Computed values

[DD-PBE0 on HSE06 geometries] HfO2 in Pca21, C on O's site next to a vacancy of O, charge +1, spin 1/2, on the O site with 4 Hf at a mean 2.18 Å and the O site with 4 Hf at a mean 2.18 Å, about C1 symmetry, nucleus: Hf with 5 O at 2.04 to 2.20 Å and 1 C at 2.18 Å, 2.18 Å from the atom with the most spin (remark: this charge is never the stable one; the electron may be partly the host's own; the isotropic part lacks core polarization): isotropic ¹⁷⁷Hf hyperfine coupling a = -22.3 MHz, axial ¹⁷⁷Hf hyperfine coupling b (A∥ = a + 2b) = 1.01 MHz